- In2O3(111) (bixbyite, clean surface), surface In atom (bonded to 4 O, and to F of the adsorbate; 0.8 Å below the adsorbate-free surface's top heavy atom; one of 2 alike) beside reacted NF3 (split into NO (with O from the slab, on O) and 3 × F (on In)), θ = 0.56 nm⁻²: r²SCAN ΔSCF on r²SCAN+rVV10 geometries (remark: its lab check passed, but had no case like this; its calibration, in a metal, may not carry over; other products may be lower) binding energy Eb of the indium 3d5/2 level with respect to the vacuum level of the surface without adsorbates (calibrated to one measured line) 449.74 eV
- unsupported 6-cation-layer (010) slab cleaved from ferroelectric o-ZrO2 (Pca21), polar direction c, surface excess of 2 O per 27 Å² on each side, as peroxo species: LDA on r²SCAN+rVV10 geometries (remark: not checked against measurements; the bare film is only metastable) adsorption energy per O atom as peroxide, relative to the bare film and O2 (negative if favorable) -0.237 eV
- binding of C2H4O7P2⁴⁻ to [V(H2O)6]³⁺ in water to give [V(C2H5O7P2)(OH)(H2O)3]⁻ and 2 H2O, ligand, in any protonation state: 1-hydroxyethane-1,1-diphosphonate: ωB97M-V/C-PCM//B3LYP-D4 with no outer waters (remark: the same calculation in ωB97M-V/SMD missed its lab check) base-10 logarithm of the binding constant K at 25 °C 81.4
- hydrolysis of the Ge-Ge bond in Ge(GeH3)(OH)2-GeH3 (a cluster model of germanium) in aqueous solution, no additional explicit waters, 1 M etchant, direct pathway without adduct formation: LC-ωPBE-D3(BJ)/SMD//B3LYP-D4 (remark: this method missed its lab check; the change with temperature is unreliable; ωB97M-V's barriers for Ge and SiGe are far above those from measured etch rates) log10 of the reaction rate per bond in 1/s from the Eyring equation for pure water at 80 °C -14.9, log10 of the reaction rate per bond in 1/s from the Eyring equation for pure water at 160 °C -10.5
- freestanding (111)-oriented nonpolar Pbcn HfO2 thin film with a thickness of 2 cation layers, indices defined for lattice constants 4.9, 5.7, 5.2 Å, nothing adsorbed: LDA on r²SCAN+rVV10 geometries (remark: not checked against measurements; it may have no barrier to the lower form; only metastable) surface energy per unit area (mean of both faces) 1.55 J m-2, relative energy ΔE referenced to monoclinic P21/c bulk 1348.4 meV per cation, magnitude of the vacuum potential step across the slab 0.00 eV
- quartz (silicon(IV) oxide) (P3221), point defect Tc_Si, total magnetization (μB): 4 for q = -1, 3 for q = -2: DD-r²SCAN + one-dimensional multiphonon theory with HSE06 coupling (remark: the repulsion is overstated; depends on where the coupling is taken; such values missed their lab check badly, and real capture can be far faster) direct multiphonon electron capture cross-section at 300 K, charge state -1 2.2e-19 cm²
- amorphous-phase Hf2Si2O5N2, one N2 molecule, at one cell's bottleneck, in a ring of 3 Hf, 1 Si, 3 N and 1 O atoms, centred 2.15 Å from the nearest atom of the undisturbed glass, closest contact N to N 2.34 Å: r²SCAN+rVV10 (remark: not checked against measurements; a learned potential made the glass; for the intact gas, which may also react with the glass; the gas is partly an ion, which semilocal DFT favours) activation energy of permeability (peak of the lowest-barrier path across the glass, gas-phase reference) 2.62 eV, migration barrier from the lowest-energy site to the highest saddle point on the most favorable path through the glass 2.58 eV, ZPE correction to the permeation barrier 0.05 eV
- CoSi2 (Fm-3m), added In atom, having taken the site of one Si, which it pushed off: RPBE + defect scattering theory (remark: not checked against measurements; less reliable, as a host atom has left its site) Δρ0/c in the dilute limit 17.8 μΩ cm per at.%